DFT results

K2PtC2, (11-20) film, about 10 Å thick (on the ordered crystal's own axes), with Cs for the outermost K | HSE06@PBE | VBM depth below vacuum: 2.6 eV